Computed values

Q: What does r²SCAN on HSE06 geometries give for Si_Al-Zr_Al in aluminum nitride (AlN) (charge +1, spin 1/2, about C1 symmetry, nucleus: Al with 4 N at 1.86 to 1.95 Å, 3.27 Å from the atom with the most spin) (remark: the sign means little, as η is near 1)?
A: The quadrupole coupling eQVzz/h of ²⁷Al is 4.18 MHz.

Q: What does PBEsol on HSE06 geometries give for F_O-Mg_Al in α-Al₂O₃ (charge +1, spin 1/2, about C1 symmetry, nucleus: Al with 6 O at 1.85 to 1.95 Å, 1.94 Å from the atom with the most spin) (remark: HSE06, which gave the structure, may spread the hole too far)?
A: The quadrupole coupling eQVzz/h of ²⁷Al is 2.76 MHz and the net spin on the atom (in its Voronoi cell) is -0.003 electrons.